Calculated properties

transition-state theory on r2SCAN+rVV10 gives the reaction Cl* + H* → HCl(g) (recombinative desorption) at the two atoms of one dimer (Ge-Cl and Ge-H) on otherwise H-saturated Ge(001)-2×1 with in-plane strain ε∥ = −1.5% (2.48 nm² cell) (remark: this method missed its lab check on barriers; the products lie above the transition state) a log k (base 10, s⁻¹), 300 °C of -2.2, a log k (base 10, s⁻¹), 400 °C of 0.1 and a log k (base 10, s⁻¹), 500 °C of 1.8.

transition-state theory on rev-vdW-DF2//r2SCAN+rVV10 predicts that the reaction H2O(g) → OH* + H* (dissociative adsorption) at two bonded surface atoms (bare Si and bare Si) on otherwise H-terminated Si(110) (1.25 nm² cell) (remark: r2SCAN+rVV10 missed its lab check on barriers) has a log₁₀ of the rate of crossing the barrier from the gas, per free site, in s⁻¹, at p = 1 Torr and T = 400 °C of 4.5, a log₁₀ of the rate of crossing the barrier from the gas, per free site, in s⁻¹, at p = 1 Torr and T = 600 °C of 4.0, a log₁₀ of the rate of crossing the barrier from the gas, per free site, in s⁻¹, at p = 1 Torr and T = 800 °C of 3.7, a log₁₀ of the rate of crossing the barrier from the gas, per free site, in s⁻¹, at p = 1 Torr and T = 1000 °C of 3.5, a log k (base 10, s⁻¹) referenced to the adsorbed state, T = 400 °C of 9.8 and a log k (base 10, s⁻¹) referenced to the adsorbed state, T = 600 °C of 10.5.

DFT (PBEsol) gives wurtzite AlN with Sc on 8.33% of the cation sites ((0001) film at +1% biaxial strain, one quasi-random Al44Sc4N48 cell) (remark: not checked against measurements) an ε⊥(0) relative to c at fixed strain of 8.86 and a static dielectric constant along c at fixed strain of 11.04.

optB88-vdW//r2SCAN+rVV10 predicts that the reaction Ru(tmm)(CO)3 → Ru(tmm)(CO)2* + CO (Ru(tmm)(CO)3 = tricarbonyl(trimethylenemethane)ruthenium) at a full inhibitor layer of HCOOH (bound by HCOOH + NH2* → CHO2* + NH3; 4.3 per nm²), less one molecule per cell, on NH₂/NH-terminated amorphous Si₃N₄ (4.3 NH₂/nm², 4.3 NH/nm²) (1.16 nm² cell) (remark: not checked against measurements; its edge-sharing tetrahedra may be unusually reactive; one patch of a glass that a learned potential made; the separated products may be too high; the slab has a lower form) has an overall reaction energy, separated reactants to separated products of 0.70 eV.

HSE06 hybrid DFT predicts that an O vacancy with added H near the interface of SiO2 on 4H-SiC(11-20) (0.6 Å into the amorphous SiO2 from interface 1) (remark: one site in one model; the passivant doesn't stay bonded at the defect) has a total spin moment in charge state +3 of 0.00 μ_B, a H–O bond length, the shortest bond of the H atom, in charge state +3 of 0.988 Å and an IAO partial charge on H (charge state +3) of 0.43 e.

LAK on r2SCAN geometries predicts that an O atom (bonded to 2 In, 1 Ga and 1 Zn at 1.91 to 2.32 Å) in amorphous In-Ga-Zn oxide (In:Ga:Zn = 3:1:1) (defect-free, quenched sample 1) (remark: such values missed their lab check; a learned potential made the glass) has a nuclear quadrupole coupling constant C_Q of ¹⁷O of 2.53 MHz.

DFT-LDA predicts that polar o-ZrO₂ with 3.12% of the cations replaced by Ba and 1.56% of the O sites left vacant as compensation ((111) film at +1% biaxial strain, one quasi-random Zr31BaO63 cell) (remark: not checked against measurements) has a mean static k value at fixed strain of 25.8, a clamped out-of-plane dielectric constant of the film (static) of 25.2, an average high-frequency dielectric constant ε∞ of 5.46, a static dielectric constant along the long a axis at fixed strain of 22.3, a clamped static relative permittivity along b of 27.3 and a static k value along the polar c axis at fixed strain of 27.6.

RPBE//rev-vdW-DF2 predicts that SiF₂ adspecies on the Si termination of TaSi₂(101̄2) (remark: the same calculation in rev-vdW-DF2 missed its lab check on binding energies) has a free energy of adsorption with harmonic vibrational contributions at 200 °C and 10 Pa of -0.06 eV, a free energy of adsorption with harmonic vibrational contributions at 300 °C and 10 Pa of 0.19 eV and a free energy of adsorption with harmonic vibrational contributions at 400 °C and 10 Pa of 0.43 eV.

optB88-vdW//r2SCAN+rVV10 predicts that the reaction O-H* + Hf(NMe2)4 → O-Hf(NMe2)3* + HNMe2 (Hf(NMe2)4 = tetrakis(dimethylamido)hafnium) at a full inhibitor layer of butylphosphonic acid (bound by BuPO3H2 + OH* → PC4H10O3* + H2O; 3.3 per nm²) on amorphous HfO2 with 6.7 OH per nm² (1.19 nm² cell) (remark: not checked against measurements; one patch of a glass that a learned potential made) has a ΔE_rxn (separated reactants → adsorbed products) of 1.07 eV and an overall reaction energy, separated reactants to separated products of -0.05 eV.

B3LYP-D4/C-PCM predicts that the aqueous cleavage of the Si-Ge bond of Si(OSiH3)2(GeH3)-GeH3 (a cluster model of SiGe under its native oxide) by F⁻ (3 further explicit waters, etchant at 1 mol/L, associative path) (remark: this method missed its lab check; rough, as its top isn't a saddle; ωB97M-V's barriers for Ge and SiGe are far above those from measured etch rates) has an increase in Gibbs energy at 25 °C across the pair of points setting the barrier in ωB97M-V of 42.5 kJ mol⁻¹.

scalar-relativistic r2SCAN predicts that an isolated pair of neutral Li and Sb atoms (lowest electronic state found, head-on collision, by centre-of-mass energy) (remark: not checked against measurements) has a r_min at 1 eV of 1.838 Å, a r_min at 3 eV of 1.661 Å, a r_min at 10 eV of 1.341 Å, a r_min at 30 eV of 1.037 Å, a r_min at 100 eV of 0.762 Å and a r_min at 300 eV of 0.534 Å.

ωB97X-D3(BJ) gives gaseous W(CO)(PH3)⁺ (sextet, cation of: carbonyl(phosphine)tungsten) a net atomic charge of tungsten in the Hirshfeld scheme of 0.40 e, a Hirshfeld charge on the CO ligand of 0.18 e, a Hirshfeld charge of the phosphine ligand of 0.42 e, an integrated spin density on the W atom (Hirshfeld partitioning) of 4.51, a Hirshfeld spin density on the CO ligand of 0.32 and a PH3 ligand spin population (Hirshfeld) of 0.16.

HSE06 + Boltzmann transport with a constant mean free path gives Zr₂TlC MAX phase (r2SCAN structure) (remark: the same calculation in r2SCAN missed its lab check; so anisotropic that a polycrystal's value can lie far from the mean) a 295 K Hall concentration (unsigned, from the mean Hall coefficient) of 0.971 ×10²² cm⁻³ and a μ_Hall/ℓ (T = 295 K, MFP ℓ in nm) of 2.88 cm²/(V s).

r2SCAN+rVV10 predicts that Mo adatom on a free-standing 1T-PtS₂ monolayer containing a single top-layer S vacancy (remark: this method missed its lab check) has a ΔETS for atom permeation, referenced to the gas-phase atom of -2.01 eV, an E_f of the penetration transition state (μ_Mo = bulk Mo) of 3.98 eV and an energy at the through-sheet saddle point with respect to an adatom on the defect-free sheet of -0.09 eV.

transition-state theory on rev-vdW-DF2//r2SCAN+rVV10 predicts that the reaction O-H* + Ru(EtCp)(NC4H4) → O-Ru(EtCp)* + pyrrole (Ru(EtCp)(NC4H4) = (ethylcyclopentadienyl)(pyrrolyl)ruthenium) on amorphous Ta2O5 with 4.7 OH per nm² (1.27 nm² cell, gas at 10 Pa) (remark: not checked against measurements; one patch of a glass that a learned potential made; the slab has a lower form) has a kB T² d ln k_des/dT for the gaseous product at 250 °C of 0.90 eV and a log10 of the rate coefficient for desorption of the gaseous product in s⁻¹ at 250 °C of 8.7.

r2SCAN meta-GGA predicts that interstitial boron at the coincidence boundary between RuAl(110) and the Ta-terminated (0001) surface of WC-type TaN (one solute atom per 1.51 nm², matched at 6:10 surface cells, rotated by 24.7°, TaN strained by 1.6% and -0.5%) (remark: not checked against measurements; an idealized interface, with no sites tried inside the TaN; its electronic state is unsure; the host has moments that may be an artifact; the conductor would break within itself first) has an E_seg,FS (interstitial site in bulk RuAl, solute on the RuAl fracture surface, negative if favourable) of -1.15 eV.